With GW (G₀W₀@HSE06), we obtain for CsAlS2 (#15) a calculated Eg (direct) of 5.614 eV. Calculations on CaAs2O6 (#12) with HSE06 yield a calculated Eg (direct) of 5.171 eV and a hole effective mass (harmonic mean over directions) of 2.534 m_e.